Calculated properties

Within MACE-MPA-0 (machine-learned potential), MoTiHf2Si2 [#11] is found to have a lowest ω_opt(Γ) (< 0 if imaginary) of 85.11 1/cm.
Pb3MgO4 [#107] (under biaxial strain of +0.75% in the (001) plane) was studied in HSEsol, where its theoretical VBM–CBM gap equals 3.02 eV.
Within DFT-PBEsol, Cd3Ta [#221] (under biaxial strain of +0.5% in the (001) plane) is found to have a theoretical VBM–CBM gap of 0.00 eV.
GaInS2 [#186] was studied in PBE+D3(BJ), where its bulk elastic modulus equals 32 GPa.
Cd2CaS3 [#65] was studied in PET-OMat-S (machine-learned potential), where its lowest ω_opt(Γ) (< 0 if imaginary) equals -112.4 1/cm.
Within DFT-PBE, SiPdGe [P31m] is found to have a density of 6.831 g/cm^3, a nearest-neighbor distance averaged over all atoms of 2.499 Å, a unit cell dimension a of 6.430 Å, a cell parameter along the c axis of 4.218 Å and a mean bond length between the Si site and its 11 nearest neighbours of 2.903 Å.
Within DFT-HSE06, a free-standing 2D crystal of VSSe is found to have a maximum local spin moment of 1.233 μ_B.
Zn2Cd2SeSTe2 [#156] (fixed Hg2Zn2SeSTe2 cell) was studied in optB88-vdW+U, where its direction-averaged hole mass m_h (harmonic mean) equals 0.195 m0.
Within PBE0@PBE, a free-standing 2D crystal of Mo3S4Te2 (+0.8% uniaxial strain along the shortest lattice vector) (remark: doubtful) is found to have an ionization potential of 5.42 eV.
In3Pb [Cmmm] (on the lattice of In3Ga) was studied in DFT-r2SCAN, where its DOS near E_F (about ±0.2 eV) equals 0.401 states/eV per atom and its average electron speed at the Fermi level equals 11.84 10⁵ m/s.
Within WC, PtCu2 [P-3m1] is found to have a mean atomic volume of 12.9 Å3/atom.
Within PBEsol+D3(BJ), InBi [C2/m] (on the lattice of InSb) is found to have a DOS near E_F (about ±0.2 eV) of 0.493 states/eV per atom and an average electron speed at the Fermi level of 11.98 10⁵ m/s.
Within DFT (LDA), L12 Rh3Hf is found to have a DOS near E_F (about ±0.2 eV) of 0.831 states/eV per atom, an average electron speed at the Fermi level of 4.533 10⁵ m/s, a G_Hill of 137.2 GPa, an isotropic Young's modulus in the Voigt–Reuss–Hill (VRH) scheme of 351.2 GPa, a c11 of 390.6 GPa and a c12 of 203.2 GPa.
Y2La4O9 [#146] was studied in DFT-r2SCAN (remark: doubtful: it includes the strain energy of another functional's geometry), where its formation energy per atom equals -3.71 eV per atom.
Within BLYP, MnCoFe2 [#160] (remark: doubtful) is found to have a magnetic moment per atom of 0.91 μB per atom.
Within r2SCAN+rVV10, Mg2GeSiO6 [#146] is found to have a mean atomic volume of 9.2 Å3/atom.